Within GW (G0W0 from PBE), Pb$_{2}$SnTiO$_{6}$ (space group P4mm) is found to have a calculated band gap of 2.41 eV.

Within PET-OMat-S+D3(BJ) (machine-learned potential), InB$_{3}$N$_{4}$ (space group Imm2) is found to have a lowest optical phonon at the zone centre (negative if imaginary) of -307.3 cm⁻¹.